Ta$_2$F (space group Fmmm, orthorhombic), neutral V$_{Ta}$, 36-atom cell, Ta-rich / r2SCAN meta-GGA / E$_f$ 1.3 eV
CoAg$_2$Cu (space group Cm, monoclinic), neutral Co$_{Ag}$ (next to 7 Ag, 3 Co and 2 Cu), 24-atom cell, from the pure elements / DFT (PBEsol) / E$_f$ 0.3 eV
α-Si$_3$N$_4$, neutral N$_{i}$, 28-atom cell, N-rich / DFT (PBE) (remark: doubtful: it includes the strain energy of another functional's geometry) / E$_f$ 5.3 eV
Pd6GeSi2 (space group P3), neutral Si vacancy (site 1 of 2), 27-atom cell, from the pure elements / PET-MAD-S 1.6 (machine-learned potential) / E$_f$ 2.2 eV